r²SCAN gives Pb8S5Se3 (Pm, no. 6) a cell parameter a of 7.409 Å, a b-axis length of 4.278 Å and a c-axis lattice parameter of 14.19 Å.